Simulation summary

formula, system, functional, remark, (0/2−) level's depth below the conduction band minimum [eV], (0/−) level's depth below the conduction band minimum [eV], (−/2−) level's depth below the conduction band minimum [eV]
an interstitial O2 molecule in amorphous In-Ga-Zn oxide (In:Ga:Zn = 3:2:1), "at a site beside a void where it rests at charge 0 as a triplet O2 molecule, with O bonded to no metal, and O bonded to In at 2.58 Å", HISS, "a learned potential made the glass; not checked against measurements, and a related check on crystals missed; one site in one model", 0.91, 1.06, 0.77